| Crystal | Space group | System | Functional | two-signed thermopower at 900 K [μV/K] |
|---|---|---|---|---|
| SnSr3I2 | C2/m | temperature: 900, bands: hse06, doping: 19 | Boltzmann transport in two models of scattering (r²SCAN's bands fitted to HSE06's, with spin-orbit coupling) | -212 |